Calculated properties

crystal  symmetry  system  functional  remark  result
orthorhombic Ba4NiAgO8  Cmmm  +1% strain applied along the [100] axis  PBEsol  -  DOS near E_F (about ±0.4 eV) 0.755 states/eV per atom; spin polarization near the Fermi level -19.58 %; maximum site-projected spin moment 0.289 Bohr magnetons; E_strained − E_unstrained 0.534 meV atom⁻¹; axial stress under uniaxial loading (tensile positive) 1.332 GPa
triclinic C11H15AuCl2N2O2  P1  -  r2SCAN+D3(BJ)  doubtful  effective mass of electrons 4.42 mₑ
rhombohedral In2Al5P3As4  R3m  pressure: 3 GPa  r2SCAN  -  unit-cell parameter a 3.985 angstrom; c 68.58 angstrom; ρ 4.000 g/cc; average nearest-neighbor distance ⟨d_NN⟩ 2.417 angstrom; min. Al–1NN distance 2.330 angstrom; distance from aluminum to the furthest atom in its first coordination sphere 2.437 angstrom
tetragonal Nb5CuAl4  P4/mmm  (110) biaxial strain, ε = +0.8%  optPBE-vdW  -  DOS near E_F (about ±0.2 eV) 0.608 states/eV per atom; E_strained − E_unstrained 0.204 meV atom⁻¹; ⟨σ_∥⟩ (tension positive) 0.425 GPa